{"formula": "Cl-covered Ta(110) (0.8 Cl atoms per nm² on the terrace)", "case": "etch step *TaCl + *Cl → TaCl2(g) (the Ta is an adatom, and takes Cl from the terrace), 1.23 nm² cell", "xc": "r²SCAN+rVV10", "transition-state Bader charge of the reacting Ta atom [e]": 0.24, "transition-state Bader charge of the reacting Cl atom [e]": -0.77}